Computed values

With r2SCAN+rVV10//rev-vdW-DF2, we obtain for SiBr2Cl2(ads) on TiSi(210) (Si-term., b < c < a) (remark: the same calculation in rev-vdW-DF2 missed its lab check on binding energies) a harmonic-oscillator adsorption free energy at 10 Pa, 200 °C of 0.59 eV, a harmonic-oscillator adsorption free energy at 10 Pa, 300 °C of 0.84 eV and a harmonic-oscillator adsorption free energy at 10 Pa, 400 °C of 1.09 eV.